DFT results

* near-interface oxygen vacancy in a-SiO2/a-InGaZnO4, d = 2.2 Å from interface 1 into a-InGaZnO4, first shell 1 Ga / 1 In / 1 Zn: HSE (remark: one site in one model; a metastable level; the glass itself may hold the carrier; this method missed its lab check; includes rebonding) vertical transition level relative to the a-InGaZnO4 valence band maximum, q = +1 → 0 3.18 eV, structural relaxation energy after vertical charging, q = +1 to q = 0 1.31 eV, vertical transition level relative to the a-InGaZnO4 valence band maximum, q = 0 → +1 0.48 eV, structural relaxation energy after vertical charging, q = 0 to q = +1 1.39 eV, ΔQ = (Σ mi ΔR_i²)^½ between charge states +1 and 0 8.4 amu^½ Å